First-principles data

Within LAK on r2SCAN geometries, an O atom (bonded to 2 In and 2 Zn; 2.60 Å from the defect) at an O vacancy holding one H (charge -1; as H on metal; the missing O was bonded to 1 In and 3 Zn; nearest metals In at 1.6 Å, Zn at 2.0 Å, Zn at 2.0 Å, Zn at 2.2 Å and Zn at 3.1 Å) in amorphous 2:1:3 indium-gallium-zinc oxide (remark: such values missed their lab check; a learned potential made the glass; it may ionize in a larger cell; metals trap two of the electrons, and in HSE06 such forms are almost never as stable as charge +1) is found to have a ¹⁷O QCC (C_Q) of 2.34 MHz.
Within LAK on r2SCAN geometries, an O atom (bonded to 4 Ga; 2.59 Å from the defect) at an O vacancy holding two H (charge +2; as one H on metal and a hydroxyl; the missing O was bonded to 2 Ga and 1 Zn; nearest metals Ga at 1.8 Å, Ga at 1.9 Å, Zn at 2.6 Å, Ga at 2.9 Å and Ga at 3.7 Å) in amorphous 1:4:1 indium-gallium-zinc oxide (remark: such values missed their lab check; a learned potential made the glass; the sign means little, as η is near 1) is found to have a ¹⁷O QCC (C_Q) of -1.31 MHz.